Crystal & Case & Method & Remark & Result \\
\hline
an N vacancy near the interface of Si3N4 on the polar faces of Al0.25Ga0.75N & 1.2 Å into the amorphous Si3N4 from interface 1, the metal face, (0001), of Al0.25Ga0.75N against Si3N4, at a site bonded to 1 Ga + 2 Si & r²SCAN & one site in one model; the glass itself may hold the carrier; the same calculation in HSE06 missed its lab check & transition level above valence band of Al0.25Ga0.75N (+1/0) 2.34 eV; transition level above valence band of Al0.25Ga0.75N (0/-1) 2.56 eV \\
nitrogen vacancy near the Al2O3/Al0.25Ga0.75N(0001) interface & 1.5 Å into the Al0.25Ga0.75N from interface 1, the Ga face, (0001), of Al0.25Ga0.75N against Al2O3, at a site bonded to 1 Al + 3 Ga & HISS & one site in one model; a metastable level in HSE06; the defect moves or rebonds away from this site; not converged with the cell's size; the same calculation in HSE06 missed its lab check & transition level above valence band of Al0.25Ga0.75N (+3/+2) 2.12 eV; transition level above valence band of Al0.25Ga0.75N (+2/+1) 2.05 eV \\
an N dangling bond (backed by three Ga) near the interface of SiO2 on the polar faces of Al0.25Ga0.75N & 1.1 Å into the Al0.25Ga0.75N from interface 2, the N face, (000-1), of Al0.25Ga0.75N against SiO2 & HSE06 & one site in one model; this method failed its lab check on Si and SiC & transition level above valence band of Al0.25Ga0.75N (0/-1) 1.99 eV \\
an N vacancy near the interface of pseudomorphic Al0.25Ga0.75N on GaN(0001) & 6.2 Å into the GaN from interface 2, the N face, (000-1), of GaN against Al0.25Ga0.75N, at a site bonded to 4 Ga & HSE06 & one site in one model; this method missed its lab check & transition level above valence band of Al0.25Ga0.75N (+1/0) 3.26 eV; transition level below conduction band of Al0.25Ga0.75N (+1/0) 0.46 eV; transition level above valence band of GaN (0/-1) 3.17 eV; transition level below conduction band of GaN (0/-1) 0.04 eV; transition level above valence band of Al0.25Ga0.75N (0/-1) 3.33 eV; transition level below conduction band of Al0.25Ga0.75N (0/-1) 0.39 eV \\